Computed values

We ran r2SCAN+rVV10 on VMn₄Cu₃Te₈ (space group #111) and found that its net magnetic moment is 0.00 μB/atom.

When WMnN₂ (space group #160) is calculated with DFT (r2SCAN), the magnetisation with spins free to turn is 0.00 T and the net moment per magnetic atom with spins free to turn is 0.00 μB.

When CaTi5Ag (space group R3m) is calculated with DFT (r2SCAN), the formation energy is 0.19 eV/atom.

We ran DFT-PBEsol on Pt2CuBe (space group Fm-3m) and found that its calculated band gap is 0.00 eV.

We ran DFT (r2SCAN) on GaIrFe₂ (space group #123) and found that its largest atomic moment is 2.98 μB, its magnetisation is 1.35 T, its size of the spin polarisation at Fermi level is 60 % and its lead of parallel spins over the best other order is 5 meV per magnetic atom.

When CoCd₂O₄ (space group #227) is calculated with r2SCAN+U, the net magnetic moment is 0.00 μB/atom.

When Sc₅Ge₂ (space group #72) is calculated with DFT (r2SCAN) (remark: the magnetic order is undecided), the net magnetic moment is 0.00 μB/atom.

We ran r2SCAN+rVV10 on NbFe2 (space group Fd-3m) and found that its net magnetic moment is 1.47 μB/atom.